Computed values

MgCu3Zn9 (space group P-1, triclinic), neutral point defect Mg_Zn (14-fold site), 26-atom host supercell, chemical potentials taken from the elemental phases by GGA-PBEsol => formation energy -0.06 eV
Zn7S5Te2 (space group Cm), neutral S interstitial, 28-atom cell, from the pure elements by optB88-vdW (remark: doubtful: it includes the strain energy of another functional's geometry) => formation energy 1.68 eV
Bi3InTe6 (space group Cmc21, orthorhombic), neutral point defect V_Bi (site 1 of 2), 40-atom host supercell, chemical potentials taken from the elemental phases by r²SCAN => formation energy 1.34 eV
ordered Mg0.5Zn0.5O (space group C222, orthorhombic), neutral point defect V_Mg (site 2 of 2), 24-atom host supercell, chemical potentials taken from the elemental phases by DFT-LDA (remark: doubtful: it includes the strain energy of another functional's geometry) => formation energy 8.25 eV
In8P7As (space group Pmmm), neutral In vacancy (site 3 of 4), 32-atom cell, from the pure elements by r2SCAN+SOC (remark: doubtful: it includes the strain energy of another functional's geometry) => formation energy 2.30 eV
Ba2Ti2O5 (space group P4/mmm, tetragonal), neutral point defect Ti_i, 36-atom host supercell, chemical potentials taken from the elemental phases by r2SCAN+SOC => formation energy 4.51 eV
La2Pt3AuAl4 (space group P-4m2), neutral Au vacancy, 40-atom cell, from the pure elements by r²SCAN => formation energy 1.24 eV
Mn3Fe8Si5 (space group Pm-3m, cubic), neutral point defect V_Si (site 2 of 3), 32-atom host supercell, chemical potentials taken from the elemental phases by HSE (remark: doubtful: it includes the strain energy of another functional's geometry) => formation energy 2.48 eV
RbLi2InCl6 (space group R-3, rhombohedral), neutral point defect H_i, 30-atom host supercell, chemical potentials taken from the elemental phases by DFT-LDA (remark: doubtful: it includes the strain energy of another functional's geometry) => formation energy 1.52 eV
Sc6In2N (space group Fm-3m, cubic), neutral point defect V_In, 36-atom host supercell, chemical potentials taken from the elemental phases by r2SCAN+D3(BJ)-ATM => formation energy 4.17 eV
YPt2Ge2 (space group P4/nmm, tetragonal), neutral point defect V_Pt (4-fold site), 30-atom host supercell, chemical potentials taken from the elemental phases by HSE (remark: doubtful: it includes the strain energy of another functional's geometry) => formation energy 1.42 eV
YSc5S6 (space group C2/m, monoclinic), neutral point defect N_i, 36-atom host supercell, chemical potentials taken from the elemental phases by HSE (remark: doubtful: it includes the strain energy of another functional's geometry) => formation energy -0.16 eV
Y3NiGa3Sn2 (space group P31m, trigonal), neutral point defect Y_Ga, 27-atom host supercell, chemical potentials taken from the elemental phases by PET-OMAD-S (machine-learned potential) => formation energy 0.59 eV
Ba2AgIn3Sn4 (space group P-4m2, tetragonal), neutral point defect Ag_In (5-fold site), 30-atom host supercell, chemical potentials taken from the elemental phases by BEEF-vdW (remark: doubtful: it includes the strain energy of another functional's geometry) => formation energy -0.58 eV
Y3Ru2Al9 (space group Immm, orthorhombic), neutral point defect Al_Y (17-fold site), 28-atom host supercell, chemical potentials taken from the elemental phases by GGA-PBEsol => formation energy 2.25 eV
Ca5InSi2 (space group Fmmm), neutral Si interstitial, 32-atom cell, from the pure elements by r²SCAN => formation energy 0.49 eV
Ta4NbMoC3 (space group P3m1), neutral Mo vacancy, 36-atom cell, from the pure elements by PET-OMAD-S (machine-learned potential) => formation energy 3.61 eV
Hf2ZrNbN4 (space group Pmm2), neutral N vacancy (site 4 of 4), 32-atom cell, from the pure elements by r2SCAN+SOC (remark: doubtful: it includes the strain energy of another functional's geometry) => formation energy 3.69 eV
In5S7 (space group C2/m, monoclinic), neutral point defect V_In (site 3 of 3), 36-atom cell, S-rich growth conditions by GGA-PBEsol => formation energy -0.40 eV
Ba2Pt3ZnSi4 (space group P-4m2, tetragonal), neutral point defect Zn_Pt (5-fold site), 30-atom host supercell, chemical potentials taken from the elemental phases by r2SCAN+D3(BJ)-ATM => formation energy 1.68 eV
Co5Ag3 (space group P2/m), neutral Co vacancy (site 2 of 3), 32-atom cell, Ag-rich by r²SCAN (remark: doubtful: it includes the strain energy of another functional's geometry) => formation energy 1.69 eV
Y3Fe2B2N3 (space group I4/mmm, tetragonal), neutral point defect V_Fe, 50-atom host supercell, chemical potentials taken from the elemental phases by GGA-PBEsol => formation energy 2.46 eV
Ta13W3 (space group Amm2, orthorhombic), neutral point defect V_W (next to 7 Ta and 1 W), 32-atom cell, W-rich growth conditions by MACE-MPA-0 (machine-learned potential) => formation energy 3.21 eV
CoCu2Al4 (space group R-3m, rhombohedral), neutral point defect V_Al (next to 6 Al, 3 Co and 3 Cu), 28-atom host supercell, chemical potentials taken from the elemental phases by PET-OMat-S (machine-learned potential) => formation energy 1.74 eV
LaCuCdAs2 (space group P3m1), neutral La vacancy, 45-atom cell, from the pure elements by PET-OMat-S+D3(BJ) (machine-learned potential) => formation energy 5.24 eV
Cr3GaTiSe8 (space group R3m), neutral Se vacancy (next to 3 Cr), 26-atom cell, from the pure elements by r2SCAN+rVV10 (remark: doubtful: it includes the strain energy of another functional's geometry) => formation energy 2.62 eV
Hf3Se4Te2 (space group P3m1), neutral Te vacancy (site 2 of 2), 36-atom cell, from the pure elements by rVV10 => formation energy 2.97 eV
AgBiW2O8 (space group I-4), neutral O interstitial, 24-atom cell, from the pure elements by DFT-LDA (remark: doubtful: it includes the strain energy of another functional's geometry) => formation energy 1.26 eV
RbNiBr3 (space group P63/mmc, hexagonal), neutral point defect F_i, 30-atom host supercell, chemical potentials taken from the elemental phases by r2SCAN+rVV10 (remark: not the ground state) => formation energy -0.40 eV
Zr5P2Se4 (space group C2/m, monoclinic), neutral point defect V_Zr (site 2 of 3), 33-atom host supercell, chemical potentials taken from the elemental phases by r2SCAN+D3(BJ) => formation energy 2.45 eV
Tl2MnSiSe4 (space group I-42m, tetragonal), neutral point defect V_Si, 32-atom host supercell, chemical potentials taken from the elemental phases by r2SCAN+rVV10 (remark: not the ground state; doubtful: it includes the strain energy of another functional's geometry) => formation energy 4.22 eV
TiTaSi (space group P31m, trigonal), neutral point defect Ti_Ta, 27-atom host supercell, chemical potentials taken from the elemental phases by HSE (remark: doubtful: it includes the strain energy of another functional's geometry) => formation energy -0.35 eV